[DD-r²SCAN] gallium nitride GaN, N-site O paired with Ga-site Mn (O_N–Mn_Ga), energetically preferred configuration in each charge state (remark: not checked against measurements): relaxation volume in charge state +1 with the Fermi level at the valence band maximum = 2.0 Å³, defect relaxation volume in charge state +1 at E_F = E_CBM = 8.0 Å³, dE_f/dε_∥ ((001) biaxial strain, tension positive, charge state +1, E_F = E_VBM) = -138 meV/%, strain sensitivity of the defect formation energy under [100] uniaxial tensile stress, signed minimum over orientations (q = +1, Fermi level at VBM) = -59 meV/%, max. dE_f/dε over orientations (uniaxial stress ∥ [100], tensile ε > 0, q = +1, E_F = E_VBM) = -40 meV/%
[DFT (r2SCAN)] monoclinic HfO2 (space group P21/c), Hf-site Sr paired with Hf-site Si (Sr_Hf–Si_Hf), energetically preferred configuration in each charge state (remark: not checked against measurements): relaxation volume in charge state -2 with the Fermi level at the valence band maximum = 15.5 Å³, defect relaxation volume in charge state -2 at E_F = E_CBM = 13.7 Å³, dE_f/dε_∥ ((001) biaxial strain, tension positive, charge state -2, E_F = E_VBM) = -213 meV/%, dE^f/dε under [100] uniaxial tension, charge state -2, E_F = E_V = -222 meV/%
[DD-r²SCAN] wurtzite ZnO (space group P63mc), Cu on Zn's site next to Sn on Zn's site, in its lowest form at each charge (remark: not checked against measurements): relaxation volume in charge state +2 with the Fermi level at the valence band maximum = 11.6 Å³, defect relaxation volume in charge state +2 at E_F = E_CBM = 16.5 Å³, dE_f/dε_∥ ((001) biaxial strain, tension positive, charge state +2, E_F = E_VBM) = -148 meV/%, strain sensitivity of the defect formation energy under [100] uniaxial tensile stress, signed minimum over orientations (q = +2, Fermi level at VBM) = -47 meV/%, max. dE_f/dε over orientations (uniaxial stress ∥ [100], tensile ε > 0, q = +2, E_F = E_VBM) = -29 meV/%
[DFT (r2SCAN)] α-quartz SiO2, Si-site Ge paired with O-site C (Ge_Si–C_O), energetically preferred configuration in each charge state (remark: not checked against measurements): relaxation volume of the defect with charge 0 = 13.8 Å³
[DFT (r2SCAN)] aluminum nitride AlN, interstitial N paired with Al-site Zr (N_i–Zr_Al), energetically preferred configuration in each charge state (remark: not checked against measurements): relaxation volume in charge state -2 with the Fermi level at the valence band maximum = 17.9 Å³, defect relaxation volume in charge state -2 at E_F = E_CBM = 4.4 Å³, dE_f/dε_∥ ((001) biaxial strain, tension positive, charge state -2, E_F = E_VBM) = -677 meV/%, strain sensitivity of the defect formation energy under [100] uniaxial tensile stress, signed minimum over orientations (q = -2, Fermi level at VBM) = -268 meV/%, max. dE_f/dε over orientations (uniaxial stress ∥ [100], tensile ε > 0, q = -2, E_F = E_VBM) = -189 meV/%
[DD-r²SCAN] indium phosphide InP, P-site vacancy paired with P-site N (V_P–N_P), energetically preferred configuration in each charge state: relaxation volume in charge state +1 with the Fermi level at the valence band maximum = -32.2 Å³, defect relaxation volume in charge state +1 at E_F = E_CBM = -18.2 Å³, minimum dE_f/dε over defect orientations for biaxial tensile strain in the (001) plane, q = +1, E_F at the VBM = 77 meV/%, largest (most positive) strain derivative of the formation energy among defect orientations, (001) biaxial tension, charge state +1, Fermi level at the valence band maximum = 181 meV/%, strain sensitivity of the defect formation energy under [110] uniaxial tensile stress, signed minimum over orientations (q = +1, Fermi level at VBM) = 15 meV/%, max. dE_f/dε over orientations (uniaxial stress ∥ [110], tensile ε > 0, q = +1, E_F = E_VBM) = 131 meV/%
[DFT (PBEsol)] gallium phosphide GaP, Ru at an interstitial site (Ru_i), at the energy minimum of the migration path (remark: not checked against measurements): relaxation volume of the defect with charge 0 = 6.1 Å³
[DFT (r2SCAN)] theta-Al2O3, Al-site Si paired with Al-site Si (Si_Al–Si_Al), energetically preferred configuration in each charge state (remark: not checked against measurements): relaxation volume in charge state -2 with the Fermi level at the valence band maximum = 15.7 Å³, defect relaxation volume in charge state -2 at E_F = E_CBM = 1.4 Å³, dE_f/dε_∥ ((001) biaxial strain, tension positive, charge state -2, E_F = E_VBM) = -182 meV/%, dE^f/dε under [100] uniaxial tension, charge state -2, E_F = E_V = -70 meV/%
[DFT (PBEsol)] rhombohedral LaAlO3 (space group R-3c), interstitial K, in the lowest form on its migration path (remark: rough, as the host's stress is far from linear; a rival form or path lies close; not checked against measurements): relaxation volume in charge state +1 with the Fermi level at the valence band maximum = 25.8 Å³, defect relaxation volume in charge state +1 at E_F = E_CBM = 24.6 Å³
[DD-r²SCAN] magnesium oxide MgO, Mg-site vanadium, energetically preferred configuration in each charge state (remark: not checked against measurements): relaxation volume of the defect with charge 0 = 2.2 Å³
[DD-r²SCAN] 4H-SiC, C-site Cl paired with antisite C on the Si sublattice (Cl_C–C_Si), energetically preferred configuration in each charge state (remark: not checked against measurements): relaxation volume in charge state +3 with the Fermi level at the valence band maximum = 1.8 Å³, defect relaxation volume in charge state +3 at E_F = E_CBM = 3.3 Å³, dE_f/dε_∥ ((001) biaxial strain, tension positive, charge state +3, E_F = E_VBM) = -202 meV/%, strain sensitivity of the defect formation energy under [100] uniaxial tensile stress, signed minimum over orientations (q = +3, Fermi level at VBM) = -117 meV/%, max. dE_f/dε over orientations (uniaxial stress ∥ [100], tensile ε > 0, q = +3, E_F = E_VBM) = -8 meV/%
[hybrid DFT (HSE06)] gallium arsenide GaAs, Au at an interstitial site (Au_i), energetically preferred configuration in each charge state: relaxation volume in charge state +1 with the Fermi level at the valence band maximum = 22.8 Å³, defect relaxation volume in charge state +1 at E_F = E_CBM = 41.5 Å³, dE_f/dε_∥ ((001) biaxial strain, tension positive, charge state +1, E_F = E_VBM) = -118 meV/%, strain sensitivity of the defect formation energy under [110] uniaxial tensile stress, signed minimum over orientations (q = +1, Fermi level at VBM) = -65 meV/%, max. dE_f/dε over orientations (uniaxial stress ∥ [110], tensile ε > 0, q = +1, E_F = E_VBM) = -50 meV/%
[DFT (r2SCAN)] Ge, N at a substitutional site paired with In at a substitutional site (N_Ge–In_Ge), energetically preferred configuration in each charge state: relaxation volume in charge state -1 with the Fermi level at the valence band maximum = -11.0 Å³, defect relaxation volume in charge state -1 at E_F = E_CBM = -18.5 Å³, dE_f/dε_∥ ((001) biaxial strain, tension positive, charge state -1, E_F = E_VBM) = 64 meV/%, strain sensitivity of the defect formation energy under [110] uniaxial tensile stress, signed minimum over orientations (q = -1, Fermi level at VBM) = 25 meV/%, max. dE_f/dε over orientations (uniaxial stress ∥ [110], tensile ε > 0, q = -1, E_F = E_VBM) = 39 meV/%
[DFT (r2SCAN)] Pd-Al compound Pd2Al3 (space group P-3m1), O at an interstitial site (O_i), forcing a single Pd atom off its regular site: relaxation volume V_rel calculated with a supercell of 180 lattice sites = 3.2 Å³, minimum interatomic distance between the defect atom and Al = 1.80 Å, net atomic charge of the O defect atom from Bader analysis = -1.81 e
[DD-r²SCAN] monoclinic ZrO2, Zr-site Y paired with Zr-site Y (Y_Zr–Y_Zr), energetically preferred configuration in each charge state (remark: not checked against measurements): relaxation volume of the defect with charge 0 = 12.7 Å³, biaxial strain coefficient of the formation energy, (001) plane, tensile strain positive, charge state q = 0 = -268 meV/%, dE_f/dε (uniaxial stress ∥ [100], tensile ε > 0, q = 0) = -119 meV/%
[DD-r²SCAN] cubic Y2O3, Y-site Zr paired with Y-site Si (Zr_Y–Si_Y), energetically preferred configuration in each charge state (remark: the pair may not be bound; not checked against measurements): relaxation volume in charge state +2 with the Fermi level at the valence band maximum = -19.1 Å³, defect relaxation volume in charge state +2 at E_F = E_CBM = -9.7 Å³, minimum dE_f/dε over defect orientations for biaxial tensile strain in the (001) plane, q = +2, E_F at the VBM = 138 meV/%, largest (most positive) strain derivative of the formation energy among defect orientations, (001) biaxial tension, charge state +2, Fermi level at the valence band maximum = 211 meV/%, strain sensitivity of the defect formation energy under [110] uniaxial tensile stress, signed minimum over orientations (q = +2, Fermi level at VBM) = 24 meV/%, max. dE_f/dε over orientations (uniaxial stress ∥ [110], tensile ε > 0, q = +2, E_F = E_VBM) = 100 meV/%
[DD-r²SCAN] zircon-type ZrSiO4, O-site N paired with Si-site Al (N_O–Al_Si), energetically preferred configuration in each charge state (remark: not checked against measurements): relaxation volume in charge state +3 with the Fermi level at the valence band maximum = 8.0 Å³, defect relaxation volume in charge state +3 at E_F = E_CBM = 20.8 Å³
[DFT (r2SCAN)] diamond cubic Si (space group Fd-3m), As on Si's site next to Pt on Si's site, in its lowest form at each charge: relaxation volume in charge state +1 with the Fermi level at the valence band maximum = 0.5 Å³, defect relaxation volume in charge state +1 at E_F = E_CBM = -2.3 Å³, dE_f/dε_∥ ((001) biaxial strain, tension positive, charge state +1, E_F = E_VBM) = -4 meV/%, strain sensitivity of the defect formation energy under [110] uniaxial tensile stress, signed minimum over orientations (q = +1, Fermi level at VBM) = -64 meV/%, max. dE_f/dε over orientations (uniaxial stress ∥ [110], tensile ε > 0, q = +1, E_F = E_VBM) = 61 meV/%
[DFT (r2SCAN)] Al-Zr compound Al3Zr (space group I4/mmm), Al-site vacancy paired with N at an interstitial site (V_Al–N_i), vacancy on the 4d Al site, in a hole beside the vacant site, D023 structure: relaxation volume V_rel calculated with a supercell of 200 lattice sites = 5.2 Å³, minimum interatomic distance between the defect atom and Al = 1.95 Å, offset of the N atom from the centre of the vacant lattice site = 2.28 Å, net atomic charge of the N defect atom from Bader analysis = -2.42 e
[hybrid DFT (HSE06)] HfSiO4 (space group I41/amd), Si-site B paired with Si-site Al (B_Si–Al_Si), energetically preferred configuration in each charge state (remark: not checked against measurements): relaxation volume in charge state -1 with the Fermi level at the valence band maximum = -0.7 Å³, defect relaxation volume in charge state -1 at E_F = E_CBM = -4.6 Å³
[DFT (r2SCAN)] β-Ga2O3 (space group C2/m), H at an interstitial site paired with Ga-site Hf (H_i–Hf_Ga), energetically preferred configuration in each charge state (remark: the pair may not be bound; not checked against measurements): relaxation volume in charge state +2 with the Fermi level at the valence band maximum = 10.8 Å³, defect relaxation volume in charge state +2 at E_F = E_CBM = 25.2 Å³, dE_f/dε_∥ ((001) biaxial strain, tension positive, charge state +2, E_F = E_VBM) = -162 meV/%, dE^f/dε under [100] uniaxial tension, charge state +2, E_F = E_V = -29 meV/%
[DFT (PBEsol)] BN (space group F-43m), vanadium at an interstitial site, at the energy minimum of the migration path (remark: a rival form or path lies close; not checked against measurements): relaxation volume in charge state +2 with the Fermi level at the valence band maximum = 18.7 Å³, defect relaxation volume in charge state +2 at E_F = E_CBM = 19.5 Å³
[DD-r²SCAN] C (space group Fd-3m), B on C's site next to O on C's site, in its lowest form at each charge (remark: the spin is unsure): relaxation volume in charge state -1 with the Fermi level at the valence band maximum = 5.6 Å³, defect relaxation volume in charge state -1 at E_F = E_CBM = 4.7 Å³, minimum dE_f/dε over defect orientations for biaxial tensile strain in the (001) plane, q = -1, E_F at the VBM = -335 meV/%, largest (most positive) strain derivative of the formation energy among defect orientations, (001) biaxial tension, charge state -1, Fermi level at the valence band maximum = -205 meV/%, strain sensitivity of the defect formation energy under [110] uniaxial tensile stress, signed minimum over orientations (q = -1, Fermi level at VBM) = -209 meV/%, max. dE_f/dε over orientations (uniaxial stress ∥ [110], tensile ε > 0, q = -1, E_F = E_VBM) = 6 meV/%
[DFT (r2SCAN)] tantalum carbide Ta2C (space group P-3m1), Cl at an interstitial site (Cl_i), other low-energy position, Cl in place of a host C pushed off-site, Cl neighbors Ta ×6 and C ×1, Cl offset 0.22 Å from the nearest regular C lattice site (remark: rough, from a coarse k-mesh): relaxation volume = 12.3 Å³
[DFT (r2SCAN)] titanium silicide TiSi2 (space group Cmcm), O at an interstitial site (O_i): relaxation volume V_rel calculated with a supercell of 216 lattice sites = 11.1 Å³
[DFT (r2SCAN)] wurtzite BeO (space group P63mc), interstitial Hf, in the lowest form on its migration path (remark: a rival form or path lies close; not checked against measurements): relaxation volume in charge state +4 with the Fermi level at the valence band maximum = 26.9 Å³, defect relaxation volume in charge state +4 at E_F = E_CBM = 58.5 Å³
[DFT (r2SCAN)] α-CaF2, Ar at an interstitial site (Ar_i), at the energy minimum of the migration path (remark: not checked against measurements): relaxation volume of the defect with charge 0 = 21.6 Å³
[DFT (r2SCAN)] Ti5Si3 (space group P63/mcm), O at a vacancy of Si near Si on Ti's site, replacing one 4d Ti atom (remark: probably only metastable against splitting into two defects): relaxation volume V_rel calculated with a supercell of 192 lattice sites = -7.5 Å³, minimum interatomic distance between the defect atom and Ti = 1.95 Å
[DD-r²SCAN] sinoite (Si2N2O), O-site vacancy paired with Si-site B (V_O–B_Si), energetically preferred configuration in each charge state (remark: not checked against measurements): relaxation volume in charge state -1 with the Fermi level at the valence band maximum = -3.1 Å³, defect relaxation volume in charge state -1 at E_F = E_CBM = -13.2 Å³, dE_f/dε_∥ ((001) biaxial strain, tension positive, charge state -1, E_F = E_VBM) = -5 meV/%, dE^f/dε under [100] uniaxial tension, charge state -1, E_F = E_V = -52 meV/%
[hybrid DFT (HSE06)] aluminum arsenide AlAs, As-site vacancy paired with Al-site Be (V_As–Be_Al), energetically preferred configuration in each charge state (remark: not checked against measurements): relaxation volume in charge state -1 with the Fermi level at the valence band maximum = -25.9 Å³, defect relaxation volume in charge state -1 at E_F = E_CBM = -22.5 Å³, minimum dE_f/dε over defect orientations for biaxial tensile strain in the (001) plane, q = -1, E_F at the VBM = 82 meV/%, largest (most positive) strain derivative of the formation energy among defect orientations, (001) biaxial tension, charge state -1, Fermi level at the valence band maximum = 151 meV/%, strain sensitivity of the defect formation energy under [110] uniaxial tensile stress, signed minimum over orientations (q = -1, Fermi level at VBM) = 22 meV/%, max. dE_f/dε over orientations (uniaxial stress ∥ [110], tensile ε > 0, q = -1, E_F = E_VBM) = 126 meV/%
[hybrid DFT (HSE06)] gallium antimonide GaSb, H at an interstitial site paired with a Sb-site vacancy (H_i–V_Sb), energetically preferred configuration in each charge state (remark: not checked against measurements): relaxation volume in charge state +2 with the Fermi level at the valence band maximum = 19.0 Å³, defect relaxation volume in charge state +2 at E_F = E_CBM = 67.9 Å³, dE_f/dε_∥ ((001) biaxial strain, tension positive, charge state +2, E_F = E_VBM) = -74 meV/%, strain sensitivity of the defect formation energy under [110] uniaxial tensile stress, signed minimum over orientations (q = +2, Fermi level at VBM) = -39 meV/%, max. dE_f/dε over orientations (uniaxial stress ∥ [110], tensile ε > 0, q = +2, E_F = E_VBM) = -32 meV/%
[DFT (r2SCAN)] niobium nitride NbN (space group P-6m2), F hopping between interstitial positions, highest TS for [001] diffusion, F coordination: 3 N + 6 Nb (remark: rough, from a coarse k-mesh): relaxation volume = 8.6 Å³